First-principles data

LaCl3(10-10) slab, reaction La(THF)2* + 3 Cl* → La vacancy + LaCl3(THF)2(g) at a top La atom (originally bonded to 8 Cl), in-plane supercell area: 1.96 nm2; RPBE//r²SCAN+rVV10 (remark: not checked against measurements; a state may be metastable); desorption energy of the etch product 0.70 eV
CoCl2(10-14) plus one CoCl2 unit, reaction CoH2* → CoH2(g) at the added Co atom (originally bonded to 4 Cl), in-plane supercell area: 1.49 nm2; RPBE//r²SCAN+rVV10 (remark: not checked against measurements; a state may be metastable; another spin state is close in energy; its electronic state is in doubt); desorption energy of the etch product 1.91 eV
amorphous HfF4 model, reaction Hf(NMe2)3* + F* → Hf vacancy + HfF(NMe2)3(g) at a top Hf atom (originally bonded to 6 F), in-plane supercell area: 1.39 nm2; r²SCAN+rVV10 (remark: not checked against measurements; a state may be metastable; one site of one small amorphous model); desorption energy of the etch product 3.43 eV
α-AlF3(01-12) at its sixfold site, reaction Al(hfac)* + 2 F* → Al vacancy + AlF2(hfac)(g) at a top Al atom (originally bonded to 6 F), 1.92 nm² cell; ωB97M-V//r²SCAN+rVV10 (remark: not checked against measurements); desorption energy of the etch product 5.79 eV